Calculated properties

Q: What does TM give for Ge substituting for Al in gamma-titanium aluminide (space group P4/mmm) (1 out of 16)?
A: The density of states within about 0.4 eV of the Fermi level is 0.850 states/eV per atom.

Q: What does MACE-MPA-0 (machine-learned potential) give for SrAg3Ga (space group I4mm) (remark: doubtful: it relaxed to a cell whose proportions differ from the given one's by over 8%)?
A: The bulk modulus is 45 GPa.

Task: estimate the HISS result for a slab model of the (10-10) surface of Rb2AgRhCl6 (thickness: approx. 12 Å, indexing: ordered cell, substitution: Cs for outermost Rb).
Answer: ionization energy 6.31 eV

Task: estimate the r2SCAN result for a slab model of the (110) surface of lanthanum antimonide (with a thickness of about 15 Å) (remark: doubtful).
Answer: density of states within about 0.2 eV of the Fermi level 0.380 states/eV per atom

Q: What does HSE06 give for the (11-20) surface plane of HNiOCl (space group P63mc) (8.3 Å slab)?
A: The ionization energy is 7.78 eV.

Q: What does r2SCAN give for the (11-20) surface plane of Ca3InO (space group P63/mmc) (6.8 Å slab)?
A: The density of states within about 0.2 eV of the Fermi level is 0.564 states/eV per atom.

Q: What does r2SCAN+rVV10 give for a neutral At vacancy in GeBrAt (space group P3m1) (27 atoms/cell) (remark: doubtful: the moment doesn't fit the electron count, so bands are partly filled on this k-mesh)?
A: The net spin moment of the cell is 0.750 μB and the largest spin moment on one atom is 0.089 μB.

Q: What does PET-MAD-S 1.6 (machine-learned potential) give for a neutral Sr-on-Mg antisite defect (site 1 of 3) in SrMg6Al2 (space group P4/mmm) (72-site supercell, all Δμ = 0 relative to the elemental phases)?
A: The formation energy is 0.78 eV.

Q: What does LDA give for the (100) surface plane of CaMgSi2P4 (space group I-4) (15.8 Å slab)?
A: The ionization energy is 5.48 eV.

Q: What does HSE06 give for the (110) surface of C54 TiGe2 (space group Fddd) (8.6 Å film)?
A: The density of states within about 0.2 eV of the Fermi level is 0.350 states/eV per atom.

Q: What does PBEsol give for Sb substituting for Se (site 2 of 2) in ordered HgS0.75Se0.25 (space group P3m1) (1 out of 6)?
A: The substitution energy is 1.29 eV.

Q: What does r2SCAN+D3(BJ) give for Hf2PtS2Te2Se2 (space group Cm)?
A: The density of states within about 0.4 eV of the Fermi level is 0.331 states/eV per atom and the energy of mixing from Hf2PtS2Se4 and Hf2PtS2Te4 in the Cm structure is 45.08 meV/atom.